{"formula": "Al5 Hf1 Ni2", "sg": "I4/mmm, tetragonal", "xc": "BLYP", "mean atomic volume [Å³ per atom]": 15}
{"formula": "Ba2 O6 Sn1 Ti1", "sg": "P4/mmm, tetragonal", "xc": "DFT-PBEsol", "calculated band gap [eV]": 1.9}
{"formula": "As5 S3 Sb1 Se6", "sg": "Cm, monoclinic", "case": "-1.5% uniaxial strain along [100]", "xc": "r2SCAN+D3(BJ)", "me* [m_e]": 0.18}
{"formula": "As2 Ba3 Cr2 O5 Sc2", "sg": "I4/mmm, tetragonal", "case": "-2% biaxial strain in the (100) plane", "xc": "DFT-PBEsol", "magnetization M [Bohr magnetons per atom]": 0.0}
{"formula": "Fe1 O6 Sr2 Ta1", "sg": "P4/mmm, tetragonal", "case": "+2% biaxial strain in the (001) plane", "xc": "v2-sregTM", "magnetization M [Bohr magnetons per atom]": 0.4}
{"formula": "Au2AgSn", "sg": "P4/mmm", "xc": "RPA@r2SCAN", "remark": "doubtful: it includes the strain energy of another functional's geometry", "formation energy per atom [eV/atom]": -0.1}
{"formula": "Co1 Hf5 Os4", "sg": "P4/mmm, tetragonal", "case": "+3% biaxial strain in the (001) plane", "xc": "PBEsol+SOC", "calculated band gap [eV]": 0.0}
{"formula": "Ba1 Hg1 K1 Sb1", "sg": "P-43m, cubic", "xc": "TASK", "harmonic mean of the directional hole effective masses [m_e]": 0.387}
{"formula": "Ag4 Ba2 Cu1 Ge3", "sg": "P-4m2, tetragonal", "case": "+0.5% biaxial strain in the (001) plane", "xc": "PET-OMAD-S (machine-learned potential)", "strain energy per atom [meV/atom]": 0.195, "mean biaxial stress (tension positive) [GPa]": 0.259}
{"formula": "FeCo2Ga", "sg": "Fm-3m", "xc": "DFT-HSE06", "density of states within about 0.2 eV of the Fermi energy [states/eV per atom]": 0.720, "spin polarization P close to the Fermi level [%]": -65.17, "largest local spin magnetic moment μ_spin [μ_B]": 3.217, "Poisson's ratio (Hill)": 0.230, "vL (polycrystal) [km s⁻¹]": 4.688, "isotropic aggregate VS [km s⁻¹]": 2.778}
{"formula": "Zr2S3Se", "sg": "Fmm2", "case": "at 8 GPa", "xc": "r2SCAN+D3(BJ)", "density of states within about 0.2 eV of the Fermi energy [states/eV per atom]": 0.364}
{"formula": "Ca4SbS2Cl", "sg": "I4/mmm", "case": "on the lattice of Ca4AsS2Cl", "xc": "DFT-HSE06", "stiffness matrix element C33 [GPa]": 110.2, "stiffness matrix element C44 [GPa]": 25.00, "Poisson's ratio (Hill)": 0.251, "vL (polycrystal) [km s⁻¹]": 5.740, "isotropic aggregate VS [km s⁻¹]": 3.310, "θD from the mean sound velocity [K]": 376.6}